First-principles data

crystal	symmetry	functional	result
Pb2Hf3S8	No. 12	r²SCAN+rVV10	first-neighbor distance r(Hf–S) 2.48 Å; first-neighbor distance r(Pb–S) 2.84 Å
La2PdCuZn4	No. 38	DFT (r2SCAN)	ρλ along the worst axis 29.6 ×10⁻¹⁶ Ω m²
Ag6Zn5Ga	No. 65	DFT (r2SCAN)	wavelength of the dip in R(λ) 490 nm; reflectance at the dip minimum 64 %
LaPtZn2Ge	Imm2	DFT (r2SCAN)	bare Drude plasma energy 4.89 eV; unscreened plasma energy (minimum over polarisation directions) 4.55 eV; energy of the lowest plasmon mode 13.74 eV; localized surface plasmon resonance quality factor −ε1/ε2 at 633 nm 0.16; fraction of incident sunlight absorbed by an opaque specimen 43 %; visible light transmittance of a 10 nm film 33 %
Cm2Sn2O7	No. 227	DFT (r2SCAN)	separation of the two highest valence bands in the VBM spin channel 0.13 eV
BaMg9Ag3	No. 12	DFT (r2SCAN)	interband imaginary permittivity ε″ at 3 eV 6.1; interband imaginary permittivity ε″ at 5 eV 1.8
RbTlGeSeS2	No. 12	r²SCAN+SOC	VB spin splitting 0.00 meV; valence-band spin-splitting coefficient α 0.00 eV Å; conduction-band spin splitting 0.00 meV; spin-splitting parameter α of the conduction band 0.00 eV Å
NbCrB3	No. 63	DFT (r2SCAN)	avg. Bader vol. (Nb) 11.0 Å^3; avg. Bader vol. (Cr) 9.4 Å^3; avg. Bader vol. (B) 8.3 Å^3
Na2NpO2F4	No. 12	DFT (r2SCAN)	me* (DOS) 39 m0; conduction band effective density of states Nc at room temperature 6.1e+21 cm^-3; E(next same-spin CB) − E(lowest CB) 0.27 eV; density-of-states mass md* for holes 40 m0; Nv at room temperature 6.2e+21 cm^-3; separation of the two highest valence bands in the VBM spin channel 1.13 eV
Fr2Cu2TiTe4	C222	r²SCAN+rVV10	convex hull distance ΔE_hull 0.0 meV per atom; calculated density 6.36 g cm⁻³; energy of formation including the spin-orbit interaction -0.830 eV per atom
Cs3NaPu2O9	No. 164	DFT (r2SCAN)	electron effective mass m* 4.10 m0
TlSnBr2F	P21/m	r²SCAN+rVV10	occupation n_6s per Tl atom 1.9; normalized first moment of the occupied Tl 6s projected density of states about the VBM -3.41 eV; occupation n_6p per Tl atom 0.5; normalized first moment of the occupied Tl 6p projected density of states about the VBM -3.05 eV; occupation n_5s per Sn atom 1.8; normalized first moment of the occupied Sn 5s projected density of states about the VBM -4.54 eV